Calculated properties

SrGeP2O8 (space group C2/m), +0.5% uniaxial strain along [010]; r2SCAN; energy relative to the unstrained cell: 0.224 meV/atom; uniaxial stress, positive in tension: 1.175 GPa
tetragonal Ba<sub>2</sub>HfZrO<sub>6</sub> (barium hafnium zirconium oxide) (space group P4/mmm), (001) in-plane biaxial strain of -0.8%; PBEsol; energy relative to the unstrained cell: 2.372 meV/atom; mean in-plane stress, positive in tension: -3.125 GPa
rhombohedral In<sub>2</sub>Al<sub>5</sub>As<sub>4</sub>Bi<sub>3</sub> (space group R3m), uniaxially strained by +1.6% along [1-100], zero transverse strain; PBEsol; energy relative to the unstrained cell: 2.014 meV/atom; uniaxial stress, positive in tension: 1.415 GPa
Sn₄SSeTe₂ (space group R3m), (112̄0) biaxial strain, ε∥ = +3.6%, ε⊥ = 0; PBEsol (remark: doubtful: the cells may differ in a second way, such as a distortion that only some of them made, so their differences needn't come from the stated change); energy relative to the unstrained cell: 18.46 meV/atom
wurtzite ZnTe (space group P63mc), +1% biaxial strain in the (11-20) plane; r2SCAN; energy relative to the unstrained cell: 1.707 meV/atom; mean in-plane stress, positive in tension: 0.953 GPa
CuAlS2 (space group P63/mmc), +2.4% uniaxial strain along [11-20]; vdW-DF-C09; energy relative to the unstrained cell: 3.253 meV/atom; uniaxial stress, positive in tension: 2.302 GPa
monoclinic SnHf<sub>2</sub>SSe<sub>5</sub> (space group Cm), uniaxial strain ∥ [010]: +2%; vdW-DF2; energy relative to the unstrained cell: 2.732 meV/atom; uniaxial stress, positive in tension: 1.562 GPa
orthorhombic In<sub>3</sub>Zn<sub>3</sub>Co<sub>3</sub>Zr<sub>2</sub>Hf (space group Imm2), (001) in-plane biaxial strain of +1.5%; r2SCAN; energy relative to the unstrained cell: 2.498 meV/atom; mean in-plane stress, positive in tension: 1.700 GPa